Simulation summary

triclinic ordered GeSe0.75S0.25 (space group P-1), Sb_Se defect, alloy with ordered site occupancy, 2i crystallographic site with 3 adjacent germanium atoms, 2.57 Å away on average; HSE06; Sb–Ge nearest-neighbour bond length for charge 0: 2.71 Å; off-center distance of the Sb dopant, charge state 0: 0.13 Å; Sb–Ge nearest-neighbour bond length for charge -1: 2.69 Å; off-center distance of the Sb dopant, charge state -1: 0.14 Å